We ran HSE06 on r2SCAN geometries on an O atom (bonded to 3 In and 1 Zn; 3.37 Å from the defect) at interstitial H (charge -1; as a hydroxyl; nearest metals Ga at 2.4 Å, In at 2.8 Å, Zn at 2.9 Å, Zn at 3.0 Å and Ga at 3.6 Å) in amorphous In-Ga-Zn-O (In:Ga:Zn = 3:2:1) (remark: such values missed their lab check; a learned potential made the glass; it may ionize in a larger cell; metals trap two of the electrons, and in HSE06 such forms are almost never as stable as charge +1; includes a lasting rearrangement of the glass) and found that its electric quadrupole coupling constant C_Q of the O-17 nucleus is -2.70 MHz. When an isolated slab of 4 cation layers cleaved from bulk Fm-3m fluorite CeO2 parallel to (100) (nothing adsorbed on either face) is calculated with HSE06 on r2SCAN+rVV10 geometries (remark: not checked against measurements; the k-mesh can miss a band edge), the average ionization potential of the two surfaces is 7.80 eV, the Eea averaged over the two sides is 4.62 eV and the computed electronic band gap (counting any surface states) is 3.19 eV. When a Ga atom (neighbours O at 1.85, 1.87, 1.92 and 1.97 Å; H at 1.75 Å; nearest metal Zn at 2.86 Å; 1.75 Å from the defect) at interstitial H (charge -1; as H on metal; nearest metals Ga at 1.8 Å, Zn at 1.8 Å, Zn at 2.8 Å, In at 2.9 Å and Ga at 3.1 Å) in amorphous In-Ga-Zn-O (In:Ga:Zn = 1:3:2) is calculated with HSE06 ΔSCF on r2SCAN geometries (remark: not checked against measurements; a learned potential made the glass; usually not the lowest form at this charge; without the cell's charged background, about 0.2 eV higher per unit of positive charge), the Ga 2p binding energy relative to the average for gallium in the defect-free film is -0.48 eV. We ran transition-state theory on rev-vdW-DF2//r2SCAN+rVV10 on the reaction WCl5 → WCl4* + Cl* (dissociative adsorption) on bare Pd(111) (1.05 nm² cell) (remark: r2SCAN+rVV10 missed its lab check on barriers; its electronic state is in doubt) and found that its log10 of the rate coefficient in s⁻¹ for crossing the barrier out of the adsorbed state at 100 °C is 11.3, its log10 of the rate coefficient in s⁻¹ for crossing the barrier out of the adsorbed state at 200 °C is 11.6, its log10 of the rate coefficient in s⁻¹ for crossing the barrier out of the adsorbed state at 300 °C is 11.8 and its log10 of the rate coefficient in s⁻¹ for crossing the barrier out of the adsorbed state at 400 °C is 12.0. We ran TASK on r2SCAN geometries on cubic SiC (3C, F-43m) with 3.12% of the silicon atoms replaced by oxygen (1.5×10²¹ cm⁻³) (periodic dopants (q = 0, site sym. mm2), undoped r2SCAN cell, w/o SOC) (remark: not checked against measurements) and found that its spin magnetic moment per dopant atom is 2 μ_B, its O magnetic moment is 0.14 μ_B and its moment carried by the atoms neighbouring oxygen is 0.85 μ_B. We ran PBEsol on HSE06 geometries on the S-N pair (SO–NO) in monoclinic Ga2O3 (charge 0, spin 1/2, on the O site with 3 Ga at a mean 1.91 Å and the O site with 3 Ga at a mean 1.87 Å, about C1 symmetry, nucleus: Ga with 4 O at 1.83 to 1.86 Å, 3.29 Å from the atom with the most spin) (remark: this charge is never the stable one; the isotropic part lacks core polarization) and found that its isotropic hf interaction constant a of ⁶⁹Ga is -11.4 MHz and its b(⁶⁹Ga) (axial hf term, A∥ = a + 2b) is 0.47 MHz. When an N atom (bonded to C and Ta; accepting an H bond from O) of intact adsorbed Ta(NtBu)(NMe2)3 on hydroxylated (0001) surface of α-Al2O3 with a bridging OH density of 15.3 nm⁻² (θ = 0.73 nm⁻²) is calculated with PBEsol ΔSCF on r2SCAN+rVV10 geometries (remark: not checked against measurements), the core-level N 1s binding-energy shift (relative to N bonded to C and Ta in gaseous Ta(NtBu)(NMe2)3) is -0.94 eV. We ran r2SCAN+rVV10 on the band of the rock of CH3 bonded to N (mixed with the antisymmetric deformation of CH3 bonded to N; Si-N stretch of N bonded to two C and Si; the highest in wavenumber of 4 such; one mode per cell) at the reacting site after the step Hf-O-H* + SiH(NMe2)3 → Hf-O-SiH(NMe2)2* + HNMe2 (earlier: HfCl4 binds at O-H and loses Cl as HCl, then H2O replaces the grafted group's Cl with OH, releasing HCl (three times)) on (101) surface of α-cristobalite SiO2 with 4.9 Q³ silanols/nm² (slab model with a cell area of 1.6 nm²) (remark: the product may have lower forms) and found that its weight of the assigned motion in the band is 45 %. When wurtzite GaN with 8.33% Sr and 8.33% Hf on the cation sublattice (stress-free, Ga40Sr4Hf4N48 SQS supercell, one configuration) is calculated with PBEsol (remark: not checked against measurements), the cell parameter a is 3.280 Å and the c-axis length is 5.262 Å. We ran r2SCAN on r2SCAN+rVV10 geometries on Ti-doped 2H-WSe2 (P63/mmc) with 4.17% of W sites substituted (6.7×10²⁰ cm⁻³) (layered bulk, neutral dopants in a periodic supercell, undoped r2SCAN+rVV10 lattice parameters, without SOC) (remark: not checked against measurements; the sampled k-points may miss some valleys) and found that its hole Fermi energy (Ev − EF) with the acceptors replaced by host atoms and their holes compensated by jellium is 0.391 eV. We ran r2SCAN on an O atom (bonded to 4 In; 3.53 Å from the defect) at an O vacancy (charge +2; the missing O was bonded to 2 In and 2 Zn; nearest metals Zn at 2.0 Å, In at 2.2 Å, Zn at 2.3 Å, In at 2.4 Å and In at 3.6 Å) in a-InZnO (In:Zn = 2:1) (remark: such values missed their lab check; a learned potential made the glass; includes a lasting rearrangement of the glass) and found that its electric quadrupole coupling constant C_Q of the O-17 nucleus is 1.81 MHz and its quadrupole asymmetry parameter η is 0.85. We ran rev-vdW-DF2//r2SCAN+rVV10 on the reaction Al* + 3 F* + H2(g) → Al vacancy + AlHF2(g) + HF(g) at a top Al atom (originally bonded to 6 F) on 6-fold site of α-AlF3(01-12) (in-plane supercell area: 1.92 nm2) (remark: r2SCAN+rVV10 missed its lab check on which materials etch) and found that its overall reaction energy, normalised to the number of atoms removed is 6.33 eV.